First-principles data

## non-crystalline Ga-Zn oxide of metal composition Ga:Zn = 1:2, nearest metal to an H on metal at an O vacancy holding one H (charge +1)
r²SCAN results
remark: such values missed their lab check; a learned potential made the glass; some sites include a lasting rearrangement of the glass
size of the quadrupole coupling C_Q of ⁷¹Ga (highest of 16 sites where that is Ga): 35.1 MHz
scatter (1σ) of the size of the quadrupole coupling C_Q of ⁷¹Ga (over 16 sites where that is Ga): 7.6 MHz
size of the quadrupole coupling C_Q of ⁷¹Ga (mean over the 13 sites where it's bonded to 3 O and 1 H): 16.9 MHz
size of the quadrupole coupling C_Q of ⁷¹Ga (mean over the 3 sites where it's bonded to 4 O and 1 H): 18.0 MHz

## non-crystalline Ga-Zn oxide of metal composition Ga:Zn = 2:1, metal with a share of the trapped electrons at interstitial H (charge -1; with two electrons trapped on metals)
r²SCAN results
remark: such values missed their lab check; a learned potential made the glass; some sites aren't minima in HSE06; most sites include a lasting rearrangement of the glass
size of the quadrupole coupling C_Q of ⁷¹Ga (mean over 39 sites where that is Ga): 26.7 MHz
size of the quadrupole coupling C_Q of ⁷¹Ga (lowest of 39 sites where that is Ga): 11.8 MHz
size of the quadrupole coupling C_Q of ⁷¹Ga (highest of 39 sites where that is Ga): 50.9 MHz
scatter (1σ) of the size of the quadrupole coupling C_Q of ⁷¹Ga (over 39 sites where that is Ga): 8.8 MHz
size of the quadrupole coupling C_Q of ⁷¹Ga (mean over the 34 sites where it's bonded to 3 O): 25.5 MHz
size of the quadrupole coupling C_Q of ⁷¹Ga (mean over the 3 sites where it's bonded to 4 O): 25.3 MHz

## Ga2O3 (amorphous), nearest metal to an H on metal at interstitial H (charge -1)
r²SCAN results
remark: such values missed their lab check; a learned potential made the glass; some sites aren't minima in HSE06; some sites include a lasting rearrangement of the glass; most sites probably have a lower form
size of the quadrupole coupling C_Q of ⁷¹Ga (mean over the 3 sites where it's bonded to 5 O and 1 H): 22.3 MHz

## amorphous In-Ga-Zn-O (In:Ga:Zn = 4:1:1), nearest metal to an H on metal at an O vacancy holding one H (charge -1; with two electrons trapped on metals)
r²SCAN results
remark: such values missed their lab check; a learned potential made the glass; most sites may ionize in a larger cell; some sites aren't minima in HSE06; most sites are probably less stable than at charge +1
size of the quadrupole coupling C_Q of ⁷¹Ga (mean over 4 sites where that is Ga): 16.5 MHz
size of the quadrupole coupling C_Q of ⁷¹Ga (lowest of 4 sites where that is Ga): 8.5 MHz
size of the quadrupole coupling C_Q of ⁷¹Ga (highest of 4 sites where that is Ga): 29.7 MHz
scatter (1σ) of the size of the quadrupole coupling C_Q of ⁷¹Ga (over 4 sites where that is Ga): 10.0 MHz

## non-crystalline In-Ga oxide of metal composition In:Ga = 1:1, nearest metal to an H on metal at an O vacancy holding two H (charge 0)
HSE06 on r²SCAN geometries results
remark: such values missed their lab check; a learned potential made the glass; some sites include a lasting rearrangement of the glass
size of the quadrupole coupling C_Q of ⁷¹Ga (mean over 9 sites where that is Ga): 20.2 MHz
size of the quadrupole coupling C_Q of ⁷¹Ga (lowest of 9 sites where that is Ga): 12.7 MHz
size of the quadrupole coupling C_Q of ⁷¹Ga (highest of 9 sites where that is Ga): 31.9 MHz
scatter (1σ) of the size of the quadrupole coupling C_Q of ⁷¹Ga (over 9 sites where that is Ga): 5.6 MHz
size of the quadrupole coupling C_Q of ⁷¹Ga (mean over the 6 sites where it's bonded to 3 O and 1 H): 19.3 MHz
size of the quadrupole coupling C_Q of ⁷¹Ga (mean over the 3 sites where it's bonded to 4 O and 1 H): 22.0 MHz

## amorphous InGaZnO4 with a low mass density of 5.24 g cm⁻³, metal with a share of the trapped electrons at an O vacancy holding one H (charge -1; with two electrons trapped on metals)
HSE06 on r²SCAN geometries results
remark: such values missed their lab check; a learned potential made the glass; some sites may ionize in a larger cell; most sites are probably less stable than at charge +1
size of the quadrupole coupling C_Q of ⁷¹Ga (mean over 11 sites where that is Ga): 21.7 MHz
size of the quadrupole coupling C_Q of ⁷¹Ga (lowest of 11 sites where that is Ga): 8.6 MHz
size of the quadrupole coupling C_Q of ⁷¹Ga (highest of 11 sites where that is Ga): 34.9 MHz
scatter (1σ) of the size of the quadrupole coupling C_Q of ⁷¹Ga (over 11 sites where that is Ga): 8.5 MHz

## amorphous In-Ga-Zn-O (In:Ga:Zn = 1:1:4), nearest metal to an H on metal at an O vacancy holding one H (charge +1)
r²SCAN results
remark: such values missed their lab check; a learned potential made the glass; some sites include a lasting rearrangement of the glass
size of the quadrupole coupling C_Q of ⁷¹Ga (highest of 8 sites where that is Ga): 30.9 MHz
scatter (1σ) of the size of the quadrupole coupling C_Q of ⁷¹Ga (over 8 sites where that is Ga): 9.4 MHz

## non-crystalline In-Ga oxide of metal composition In:Ga = 2:1, nearest metal to an H on metal at an O vacancy holding two H (charge +2)
HSE06 on r²SCAN geometries results
remark: such values missed their lab check; a learned potential made the glass; some sites include a lasting rearrangement of the glass
size of the quadrupole coupling C_Q of ⁷¹Ga (mean over 5 sites where that is Ga): 20.3 MHz
size of the quadrupole coupling C_Q of ⁷¹Ga (lowest of 5 sites where that is Ga): 13.7 MHz
size of the quadrupole coupling C_Q of ⁷¹Ga (highest of 5 sites where that is Ga): 24.7 MHz
scatter (1σ) of the size of the quadrupole coupling C_Q of ⁷¹Ga (over 5 sites where that is Ga): 4.5 MHz